{"compound": "cubic Sc2O3", "space_group": "Ia-3", "system": "interstitial H next to interstitial H, charge 0, C1 symmetry", "method": "RPBE at r2SCAN's lattice", "remark": "the structure may be metastable in r2SCAN", "d(H–H) at the defect [Å]": 0.746}